compound & space group & method & E$_{form}$ [eV/atom] \\
\hline
Li3Ni6Cu3Si4 & F-43m & r2SCAN & -0.37 \\